DFT results

| compound | symmetry | system | functional | softest optical mode frequency at q = 0 (negative if unstable) [1/cm] |
|---|---|---|---|---|
| CsKPtH2 | R3m, #160 | - | SevenNet-l3i5 (machine-learned potential) | 45.82 |
| B19 TiAu | - | -3% biaxial strain in the (100) plane | PET-OMat-S (machine-learned potential) | 63.77 |
| NiSiO3 | R-3, #148 | -2.25% uniaxial strain along [0001], other dimensions held | HSE06 hybrid DFT | 217.8 |
| L12 VRh3 | - | -2.4% uniaxial strain along [001] | HSE06 hybrid DFT | 121.3 |
| Nb2MoAu2 | I4/mmm, #139 | - | HSE06 hybrid DFT | 101.5 |
| CaCo2As2 | P-3m1, #164 | - | r2SCAN meta-GGA | 102.4 |
| HfCu2 | P6/mmm, #191 | +2.25% biaxial strain in the (0001) plane | HSEsol | 111.1 |
| CuAlBr4 | I-4, #82 | on the lattice of CuAlCl4 | SOGGA | 59.35 |